First-principles data

DFT-r2SCAN gives Sr₂H₃I in P3̄m1 an electron effective mass m* of 0.64 m₀. r2SCAN+rVV10 predicts that TaCa₂Tl₃S₆ in C2/m has an electron effective mass m* of 0.99 m₀. r2SCAN+U predicts that NiNaCs₂F₆ in C2/m has an electron effective mass m* of 13.00 m₀. DFT-r2SCAN predicts that Bi₂CeLi₃S₆ in C2/m has an electron effective mass m* of 1.40 m₀. r2SCAN+rVV10 gives Ge₂SiF₈ in C2/m an electron effective mass m* of 1.10 m₀. r2SCAN+rVV10 predicts that CsAgInBr6 in C2 has an electron effective mass m* of 17.00 m₀. DFT-r2SCAN gives Y₇LaO₁₂ in C2/c an electron effective mass m* of 0.66 m₀. r2SCAN+rVV10 predicts that Sr₄AsCl₅ in C2/m has an electron effective mass m* of 1.00 m₀.